DFT results

## AlNi₄La₂P₃ [P-4m2], neutral vacant La site, 30-atom cell
DFT (LDA) results
density of states within about 0.4 eV of the Fermi level: 0.608 states/eV per atom

## CuRh₂Si [P4/mmm], neutral antisite Rh on the Cu sublattice, 32-atom cell
DFT-r2SCAN results
mean outward shift of the defect site's first shell of neighbours: 0.007 Å
largest shift of a host atom: 0.091 Å

## GeS₂ [Fdd2], Rh-on-Ge substitution (site 2 of 2), 1 in 12
DFT-HSE06 results
substitution energy: 1.61 eV

## Hf5IrGa2 [Fmmm], neutral Ir-on-Ga antisite, 32-atom cell
HISS results
density of states within about 0.4 eV of the Fermi level: 0.682 states/eV per atom